Computed values

HSE06 hybrid DFT gives Sr<sub>3</sub>LaMn<sub>4</sub>O<sub>10</sub> (Pm) a calculated band gap E<sub>g</sub> of 0.0 eV. HSE06 hybrid DFT gives Rb<sub>2</sub>PdS<sub>2</sub> (Immm) a calculated band gap E<sub>g</sub> of 2.3 eV. r2SCAN meta-GGA gives Mn3FeRh12 (P4/mmm) a calculated band gap E<sub>g</sub> of 0.0 eV. r2SCAN meta-GGA gives YRhPdGe<sub>2</sub> (I-4m2) a calculated band gap E<sub>g</sub> of 0.0 eV.